Computed values

crystal & space group & system & theory & remark & substitution energy [eV] \\
\hline
moissanite-6H (SiC) & - & Fe on the Si site (FeSi) (site 3 of 3), substituted fraction x = 1/24 & MACE-MPA-0 (machine-learned potential) & - & 2.83 \\
MnPt$_2$Ag & P2/m & Au on the Pt site (AuPt), substituted fraction x = 1/16 & HSE06 & - & 0.30 \\
BaYAgTe3 & Cmcm & Bi substituting for Te (3-fold site), 1 in 18 & HSE06 & doubtful & 2.57 \\
W$_3$Si$_5$C$_8$ & Pm & Ge on the C site (GeC) (site 7 of 8), substituted fraction x = 1/16 & PET-MAD-S 1.6 (machine-learned potential) & - & 2.47 \\
Sr$_2$RhPd$_3$In$_4$ & C222 & Hg on the In site (HgIn) (site 2 of 3), substituted fraction x = 1/12 & PBEsol & - & 0.39 \\
B11 TiAg & P4/nmm & Bi substituting for Ti, 1 in 16 & PBEsol & - & 0.65 \\
Hf$_3$NbAl$_8$ & Cm & Si on the Al site (SiAl) (site 2 of 4), substituted fraction x = 1/24 & OFR2 & doubtful: it includes the strain energy of another functional's geometry & 0.49 \\
Ba$_2$MgAu & R3m & Pb on the Mg site (PbMg), substituted fraction x = 1/7 & PBEsol & - & -0.49 \\
YPd$_6$Sb$_4$ & P$\bar{6}$m2 & Bi on the Sb site (BiSb) (6-fold site), substituted fraction x = 1/12 & PBEsol & - & 0.60 \\
CoI2O6 & P21 & S substituting for O (site 1 of 6), 1 in 24 & HSE06 & - & 2.27 \\
CsLi$_2$BiBr$_6$ & R$\bar{3}$ & Ge on the Bi site (GeBi), substituted fraction x = 1/4 & BEEF-vdW & doubtful: it includes the strain energy of another functional's geometry & 1.52 \\
V$_7$Pt & Im$\bar{3}$m & Fe on the Pt site (Fe$_{Pt}$), substituted fraction x = 1/4 & BEEF-vdW & doubtful: it includes the strain energy of another functional's geometry & 0.71 \\
Sn4SiGe5 & Cm & Sb substituting for Sn (site 2 of 4), 1 in 12 & HSE06 & - & 0.69 \\
Ag3PSe4 & Pmn21 & In substituting for Ag (site 2 of 2), 1 in 12 & PBEsol & - & 0.10 \\
stannite Cu$_2$HgSiTe$_4$ & - & Ge on the Si site (GeSi), substituted fraction x = 1/5 & SevenNet-l3i5 (machine-learned potential) & - & -0.04 \\
Mg$_2$ScBiO$_6$ & R3 & Y on the Sc site (YSc), substituted fraction x = 1/7 & LDA & doubtful: it includes the strain energy of another functional's geometry & 0.10 \\